| Compound | Space group | System | Theory | Result |
|---|---|---|---|---|
| Li$_2$CaGeO$_4$ (lithium calcium germanate) | I-42m, tetragonal | (101)-oriented surface | r²SCAN | surface energy γ 1.12 J/m^2 |
| Zr3NbC4 | Pm-3m | - | PBEsol+DMFT at 600 K with a fixed double counting | magnetic-ion character at the poorer band edge in DMFT, set to 0 if gapless or if a wide band determines the gap 0.00 % |
| CaNaP | F-43m, cubic | - | the RPA on formation and cohesion (on r2SCAN's orbitals) | ACFDT-RPA formation energy -0.96 eV/atom; atomisation energy per atom within the random phase approximation (RPA) 2.93 eV/atom |
| Al$_4$MgO$_7$ | C2/c, monoclinic | - | r²SCAN | mean atomic volume 11.3 Å³ per atom |